DFT results

At the DD-RSH-CAM level, a substitutional chromium impurity at the gallium site (Cr<sub>Ga</sub>) in gallium aluminum arsenide (Ga<sub>7</sub>AlAs<sub>8</sub>) [F-43m, No. 216] (atomically ordered alloy, substitution at the 4a Wyckoff site, 4 neighbouring As atoms, average site–As distance 2.46 Å) (remark: spin-orbit coupling matters here, and is left out; may be too deep; less sure for a partly filled d or f shell; this method missed its lab check) shows a (0/−) CTL above the VBM of 0.46 eV and a (0/−) CTL below the CBM of 1.25 eV.
According to DFT-HSE06, a substitutional tin impurity at the bismuth site (Sn<sub>Bi</sub>) in rhombohedral Bi<sub>2</sub>Se<sub>3</sub> [R-3m, No. 166] (remark: spin-orbit coupling matters here, and is left out; this method missed its lab check) has a (+/−) CTL above the VBM of 0.53 eV and a (+/−) CTL below the CBM of 0.31 eV.
At the DFT-HSE06 level, a substitutional rhodium impurity at the gallium site (Rh<sub>Ga</sub>) in gallium aluminum phosphide (Ga<sub>3</sub>AlP<sub>4</sub>) [P-43m, No. 215] (atomically ordered alloy) (remark: less sure for a partly filled d or f shell; a charge may not be stable; a lower state may be missing) shows a (2+/+) CTL above the VBM of 0.04 eV and a (2+/+) CTL below the CBM of 2.25 eV.
At the dielectric-dependent range-separated hybrid r2SCAN level, Nb adatom on free-standing monolayer 2H-MoS<sub>2</sub> (remark: the same atoms are lower as another defect; such values missed their lab check) shows a (+/0) CTL above the VBM of 1.39 eV, a (+/0) CTL below the CBM of 1.36 eV and a (+1/0) transition level referenced to vacuum of -5.27 eV.
According to r2SCAN with HSE06 band edges, interstitial Pt in zinc-blende AlP [F-43m] (remark: a lower state may be missing; spin-orbit coupling matters here, and is left out; less sure for a partly filled d or f shell; a charge may not be stable) has a (2+/+) CTL above the VBM of 0.20 eV and a (2+/+) CTL below the CBM of 2.09 eV.
At the HISS level, a substitutional platinum impurity at the aluminum site (Pt<sub>Al</sub>) in alpha-Al<sub>2</sub>O<sub>3</sub> (net spin moment: 1 μB for charge +2, 0 μB for charge +1) (remark: this method missed its lab check) shows a (2+/+) CTL above the VBM of 0.38 eV and a (2+/+) CTL below the CBM of 9.06 eV.
According to DFT-r2SCAN, a zirconium–sulfur defect pair (Zr<sub>Si</sub>–S<sub>O</sub>) in low quartz (SiO<sub>2</sub>) (M<sub>tot</sub> = 1 μ_B at q = +3, M<sub>tot</sub> = 0 μ_B at q = +2, metastable state at q = +2) (remark: it has rearranged away from the named sites; an unsure charge correction; this method missed its lab check) has a (3+/2+) CTL above the VBM of 0.26 eV and a (3+/2+) CTL below the CBM of 6.35 eV.
At the DFT-HSE06 level, a substitutional iron impurity at the silicon site (Fe<sub>Si</sub>) in zincblende SiGe (chemically ordered alloy, most stable configuration at every charge state) (remark: the spin is unsure; not checked against measurements) shows a (0/−) CTL above the VBM of 0.19 eV, a rate of change with pressure of E<sub>T</sub> − E<sub>V</sub> for the (0/-1) level of 3 meV/GPa and a d[E<sub>C</sub> − ε(0/-1)]/dP of -21 meV/GPa.
At the DFT-HSE06 level, a vacancy of S in 2H-WS2 [P63/mmc] (net spin 0 μB at charge 0 and 1 μB at charge -1) shows a (0/−) CTL above the VBM of 1.07 eV and a (0/−) CTL below the CBM of 0.44 eV.
At the DD-RSH-CAM level, a substitutional palladium impurity at the magnesium site (Pd<sub>Mg</sub>) in normal spinel MgAl<sub>2</sub>O<sub>4</sub> (remark: less sure for a partly filled d or f shell; the carriers may be the host's own; a charge may not be stable; the host's gap may be too wide) shows a (3+/2+) CTL above the VBM of 0.54 eV, a (3+/2+) CTL below the CBM of 8.69 eV, a (2+/+) CTL above the VBM of 0.89 eV and a (2+/+) CTL below the CBM of 8.34 eV.
At the r2SCAN with HSE06 band edges level, a substitutional platinum impurity at the carbon site (Pt<sub>C</sub>) in Si<sub>2</sub>CN<sub>4</sub> [Aea2, No. 41] (remark: spin-orbit coupling matters here, and is left out; less sure for a partly filled d or f shell; an unsure finite-size correction; the carriers may be the host's own; a charge may not be stable; the host's gap may be too narrow) shows a (2−/3−) CTL above the VBM of 4.91 eV, a (2−/3−) CTL below the CBM of 0.86 eV, a (3−/4−) CTL above the VBM of 5.40 eV and a (3−/4−) CTL below the CBM of 0.37 eV.
According to DD-r2SCAN, a substitutional arsenic impurity at the oxygen site (As<sub>O</sub>) in monoclinic ZrO<sub>2</sub> (O site with 4 Zr ligands, mean bond length 2.21 Å, net spin moment 1 μB when the charge is +4 and 0 μB when it is +3) (remark: it has rearranged away from the named sites; one charge is never the lowest (negative U)) has a (4+/3+) CTL above the VBM of 2.02 eV and a (4+/3+) CTL below the CBM of 3.99 eV.
At the r2SCAN+rVV10 with HSE06 band edges level, a substitutional calcium impurity at the antimony site (Ca<sub>Sb</sub>) in orthorhombic Sb<sub>2</sub>Se<sub>3</sub> [Pnma, No. 62] (Wyckoff 4c, CN = 6 (Se), d<sub>avg</sub> = 2.95 Å) (remark: this method missed its lab check) shows a (+/−) CTL above the VBM of 0.32 eV and a (+/−) CTL below the CBM of 1.10 eV.
At the HISS level, a substitutional molybdenum impurity at the germanium site (Mo<sub>Ge</sub>) in rutile GeO<sub>2</sub> (net spin moment: 1 μB for charge +1, 2 μB for charge 0) (remark: this method missed its lab check) shows a (+/0) CTL above the VBM of 2.78 eV and a (+/0) CTL below the CBM of 2.26 eV.
According to DFT-HSE06, As on O's site in WO3 [P21/c] (on the 4e site with 2 W neighbours at a mean 1.91 Å) (remark: a lower state may be missing; an unsure finite-size correction; the host's gap is unsure; not checked against measurements) has a (7+/5+) CTL above the VBM of 1.62 eV and a (7+/5+) CTL below the CBM of 1.54 eV.
According to DD-RSH-CAM, Mn on Al's site in Al7BN8 [Cm] (an ordered alloy, on the 4b site with 4 N neighbours at a mean 1.90 Å) (remark: less sure for a partly filled d or f shell; a charge may not be stable; the carriers may be the host's own; this method missed its lab check) has a (−/2−) CTL above the VBM of 5.61 eV and a (−/2−) CTL below the CBM of 0.28 eV.
According to r2SCAN with HSE06 band edges, a substitutional copper impurity at the niobium site (Cu<sub>Nb</sub>) in ferroelectric LiNbO<sub>3</sub> (remark: less sure for a partly filled d or f shell; the host's gap is unsure; this method missed its lab check) has a (3+/2+) CTL above the VBM of 1.13 eV, a (3+/2+) CTL below the CBM of 3.90 eV, a (2+/+) CTL above the VBM of 1.45 eV, a (2+/+) CTL below the CBM of 3.58 eV, a (+/2−) CTL above the VBM of 1.57 eV and a (+/2−) CTL below the CBM of 3.46 eV.
At the DD-PBE0 on r2SCAN geometries level, an interstitial Ni atom in a-SiOₓ (x = 1.75) (average of the lowest-energy sites of the cells) (remark: not checked against measurements; the glass is a bond-switching model; charge or spin leaves the guest in some cells; an electronic state is unsure) shows a (3+/2+) CTL above the VBM of 0.67 eV.
At the DFT-r2SCAN level, an extra Cr atom in amorphous Si3N4 (mean over cells' lowest sites) (remark: not checked against measurements; a learned potential made the glass; the guest binds to a flaw of the glass in some cells) shows a (3+/2+) CTL above the VBM of 0.38 eV and a (2+/0) CTL above the VBM of 1.40 eV.
According to DD-RSH-CAM, interstitial lithium (Li<sub>i</sub>) in 2H-MoTe<sub>2</sub> [P6<sub>3</sub>/mmc, No. 194] (remark: a lower state may be missing; a less sure level; this method missed its lab check) has a (+/0) CTL above the VBM of 0.90 eV and a (+/0) CTL below the CBM of 0.24 eV.
According to DFT-HSE06, a substitutional hydrogen impurity at the sulfur site (H<sub>S</sub>) in stibnite Sb<sub>2</sub>S<sub>3</sub> [Pnma, No. 62] (Wyckoff 4c, CN = 3 (Sb), d<sub>avg</sub> = 2.75 Å) (remark: this method missed its lab check) has a (+/−) CTL above the VBM of 1.34 eV and a (+/−) CTL below the CBM of 0.49 eV.
According to HSE06 on r2SCAN geometries, Y interstitial in a-SiOCN with 11% H (average of the lowest-energy sites of the cells) (remark: not checked against measurements; the glass is a bond-switching model) has a (3+/+) CTL above the VBM of 1.67 eV.
At the DFT-HSE06 level, Fe on Ga's site next to interstitial N in wurtzite GaN [P63mc] (net spin 4 μB at charge +2 and 3 μB at charge +1) (remark: may be a broken-symmetry spin state) shows a (2+/+) CTL above the VBM of 0.29 eV and a (2+/+) CTL below the CBM of 2.92 eV.
According to HISS, Sb on Y's site in cubic Y2O3 [Ia-3] (on the Y site with 6 O neighbours at a mean 2.28 Å, net spin 0 μB at charge 0 and 1 μB at charge -1, in a metastable form at charge 0) (remark: one charge is never the lowest (negative U); this method missed its lab check) has a (0/−) CTL above the VBM of 5.19 eV and a (0/−) CTL below the CBM of 1.23 eV.